With r2SCAN+rVV10, we obtain for a C atom (in a molecule with no bond to the surface; bonded to 2 H, O and C; one of 3 alike) of intact adsorbed (3-aminopropyl)triethoxysilane on SiO2(101) (α-cristobalite, single SiOH: 4.9 nm⁻²) (at a coverage of 0.61/nm²) a bond length C-H of 1.09 Å, a bond length C-O of 1.43 Å, a bond length C-C of 1.51 Å and a height above the adsorbate-free surface's top heavy atom of 5.5 Å. With GGA-PBEsol, we obtain for a vacant Ni site at the Si-terminated (011) facet of NiSi (structure type MnP) (without reconstruction, thermodynamically most stable termination) (remark: not checked against measurements) an effective formation energy (against the bulk, stoichiometric crystal at 300 °C) of 0.75 eV. Calculations on Lu-doped tetragonal (P42/nmc) HfO2 with Lu on 6.25% of cation sites and compensating vacancies on 1.56% of O sites (σ = 0, single SQS configuration, Hf30Lu2O63) with r²SCAN (remark: the same calculation in r2SCAN+rVV10 missed its lab check; the tetragonal cell has distorted in this method) yield an energy relative to the polar Pca21 phase of 48.0 meV per formula unit. With rev-vdW-DF2//r2SCAN+rVV10, we obtain for the reaction [C7H5O]* + MoCl5 → Cl* + [C7H5O]MoCl4* at a full inhibitor layer of benzaldehyde (bound by benzaldehyde → C7H5O* + ½ H2; 2.0 per nm²) on bare W(110) surface (A = 1.48 nm² per cell) (remark: not checked against measurements) a transition-state energy (relative to the separated reactants) of -0.80 eV, an activation barrier (from the adsorbed state) of 0.99 eV and a reaction energy (from the separated reactants to the adsorbed products) of -1.93 eV.